First-principles data

A surface Ni atom (bonded to 4 Si, and to Cl and Hf of the adsorbate; 0.3 Å above the adsorbate-free surface's top heavy atom) beside intact adsorbed HfCl4 on bare Pnma-NiSi(010) (shortest cell edge along b) (coverage 0.89 per nm²) was studied in r2SCAN ΔSCF on r2SCAN+rVV10 geometries (remark: its lab check passed, but had no case like this; the thin slab distorts; the surface is metastable, as it has a lower form; its calibration, in a metal, may not carry over), where its core-level Ni 2p3/2 binding energy (from the Fermi level, calibrated to one measured line) equals 853.01 eV.

A surface Ni atom (bonded to 6 Al and 4 Ni, and to Zr of the adsorbate; 0.1 Å below the adsorbate-free surface's top heavy atom) beside intact adsorbed Zr(NMe2)4 on bare NiAl(110) surface (coverage 1.08 per nm²) was studied in RPBE ΔSCF on r2SCAN+rVV10 geometries (remark: its lab check passed, but had no case like this), where its core-level Ni 2p3/2 binding energy (from the Fermi level, calibrated to one measured line) equals 852.98 eV and its core-level Ni 2p3/2 binding-energy shift (relative to the substrate's own line) equals 0.11 eV.